Computed values

PtZrGe₂ (Pmn2₁, #31), (010) facet, 12.4 Å thick film
functional: GGA-PBEsol
work function φ: 3.80 eV

Fe₃Mn (Cmmm, #65), (010) facet, 4.0 Å thick film
functional: GGA-PBE
remark: doubtful
work function φ: 4.82 eV

PdPb2 (I4/mcm), (101) surface, 9.1 Å film
functional: LDA
work function φ: 4.26 eV

B31 NiSi, (001) facet, 5.6 Å thick film
functional: LDA
work function φ: 4.39 eV
experimental value: NiSi (Pnma): work function = 4.82 eV

NbSe₂, Nb-site Bi in a sheet, doped with 25% bismuth
functional: r²SCAN
work function φ: 5.74 eV

Sn₂CuAu (P312, #149), (112̄0) facet, 7.3 Å thick film
functional: r²SCAN
work function φ: 4.33 eV

ordered Sb₂S₁.₅Te₁.₅, Sb-site Sn (site 2 of 2) in a sheet, 1 out of 8
functional: optB88-vdW
remark: doubtful
work function φ: 5.44 eV

ZrSnSe4 (C2/m), sheet, 2 layers
functional: PBE+D3(BJ)
work function φ: 5.86 eV